First-principles data

Formula & Space group & Theory & Result \\
\hline
LiPmCu$_{2}$As$_{2}$ & P$\bar{3}$m1 & DFT (r2SCAN) & E$_{f}$ -0.8 eV/atom \\
CaMg$_{2}$GaN$_{3}$ & R3m & r2SCAN, of the electrons alone, at long wavelengths & refractive index 2.390; birefringence δ 0.019 \\